{"compound": "substrate-free ZrO2 film with a thickness of 8 cation layers, cut parallel to the (011) plane of the polar Pca21 crystal", "system": "polar axis: c, cell: 1x2 (76 Å²), adsorbates: OH⁻ (positive face) and H⁺ (negative face), pairs per cell: 1", "method": "r2SCAN+rVV10", "remark": "not checked against measurements", "average bond length of 2-fold coordinated O at the negative polar surface [Å]": 2.01, "average Bader charge of 2-fold cation-coordinated oxygen at the negatively polarized surface [e]": -1.29, "average bond length of 3-fold coordinated O at the negative polar surface [Å]": 2.12, "average Bader charge of 3-fold cation-coordinated oxygen at the negatively polarized surface [e]": -1.31, "d_avg(OH–cation) for 1-coordinate OH at the negative polar surface [Å]": 1.95, "mean atoms-in-molecules (AIM) charge of OH linked to 1 cation on the negatively poled face [e]": -0.64}